DFT results

| formula | symmetry | functional | largest coupling of a longitudinal thickness vibration [%] | largest longitudinal piezoelectric strain coefficient [pC/N] | largest longitudinal piezoelectric stress coefficient [C/m²] | largest transverse coefficient e31,f of a clamped film [C/m²] | largest longitudinal piezoelectric voltage coefficient [mV m/N] | largest harvesting figure e31,f²/ε [GPa] |
|---|---|---|---|---|---|---|---|---|
| Ba2HfWO7 | Ama2 | r²SCAN+rVV10 | 6.9 | 9.3 | 1.62 | 0.65 | 49.5 | 2.3 |